Computed values

crystal  space group  system  functional  remark  electron effective mass [m_e]
HfSSe  P3m1  (0001) in-plane biaxial strain of +3%, no out-of-plane cell relaxation  LDA  -  0.58
Y2Sc2AlInN6  P2/m  -  LDA  -  0.36
ZrGeSiO6  P2  -  PBEsol  -  0.74
Cd4BeZnSe2Te4  P3m1  -  PBE  -  0.09
GaAlN2  P3m1  +2% biaxial strain in the (0001) plane, other dimensions held  PBEsol  -  0.22
AlB3N4  P-4m2  -  SCAN  -  0.46
ScFeAl2O6  P-3m1  -  rSCAN  not the ground state  2.20
Rb2CO3  P63/mcm  -  r²SCAN  -  0.50